Calculated properties

Sr5Ge2Si [I4/mcm] by HSE03 → density of states within about 0.4 eV of the Fermi level 0.390 states/eV per atom